| Crystal | Space group | Method | Result |
|---|---|---|---|
| orthorhombic Rb4BaAs2 | Pnma | r²SCAN+rVV10 | density 3.46 g/cm³; energy above competing phases 37 meV/atom; cohesive energy 2.30 eV/atom; states at Fermi level 0.14 per eV per atom |
| KTaF6 | Cmcm | DFT-PBE | calculated least direct gap 6.51 eV |